Computed values

According to PBE, a (10-10)-oriented surface of wurtzite ZnS in P6_3mc (6.7 Å thick layer) has a surface energy per unit area of 0.36 J/m^2.

According to MACE-MPA-0 (machine-learned potential), a (11-20)-oriented surface of PdCoO2 delafossite (5.6 Å thick layer) has a surface energy per unit area of 0.87 J/m^2.

At the PBE level, the (11-20) surface of Al2PAs in R-3m (9.1 Å film) shows a surface energy per unit area of 0.80 J/m^2.

According to PBE, a (110)-oriented surface of tetragonal V2CN in P4/mmm (4.1 Å thick layer) has a surface energy per unit area of 1.18 J/m^2.

According to PBE, a (010)-oriented surface of orthorhombic Sc5InN6 in Cmmm (20.5 Å thick layer) has a surface energy per unit area of 1.14 J/m^2.

According to PBE, a (110)-oriented surface of monoclinic Pb5Se3Te2 in C2/m (8.3 Å thick layer) (remark: doubtful: it includes the strain energy of another functional's geometry) has a surface energy per unit area of 0.30 J/m^2.

At the PBEsol level, a (010)-oriented surface of monoclinic Ti2SiGe in C2/m (3.6 Å thick layer) shows a surface energy per unit area of 1.75 J/m^2.

According to PBEsol, a (100)-oriented surface of orthorhombic PtNiAl2 in Pmn2_1 (8.3 Å thick layer) (remark: doubtful: it includes the strain energy of another functional's geometry) has a surface energy per unit area of 1.88 J/m^2.

According to MACE-MPA-0 (machine-learned potential), a (100)-oriented surface of orthorhombic MgCd3HgTe5 in Imm2 (9.4 Å thick layer) has a surface energy per unit area of 0.17 J/m^2.

At the PBEsol level, a (010)-oriented surface of orthorhombic GeSi3O8 in Immm (9.0 Å thick layer) shows a surface energy per unit area of 1.36 J/m^2.

According to PET-MAD-S 1.6 (machine-learned potential), a (001)-oriented surface of orthorhombic V3Si4As2 in C222 (6.4 Å thick layer) has a surface energy per unit area of 2.03 J/m^2.

At the PBEsol level, a (100)-oriented surface of tetragonal LaFe2Ge2 in I4/mmm (8.2 Å thick layer) (remark: doubtful) shows a surface energy per unit area of 1.90 J/m^2.

At the PET-OMat-S (machine-learned potential) level, a (110)-oriented surface of L10 NiFe (10.5 Å thick layer) shows a surface energy per unit area of 2.49 J/m^2.

According to optB88-vdW, the (001) surface of monoclinic HfO2 in P21/c (7.8 Å film) has a surface energy per unit area of 1.87 J/m^2.

According to PBE+D3, a (010)-oriented surface of monoclinic MgZn3O4 in Cm (6.5 Å thick layer) (remark: doubtful: it includes the strain energy of another functional's geometry) has a surface energy per unit area of 1.36 J/m^2.

According to PET-OMat-S (machine-learned potential), a (110)-oriented surface of tetragonal TaAs in I4_1md (4.9 Å thick layer) has a surface energy per unit area of 1.50 J/m^2.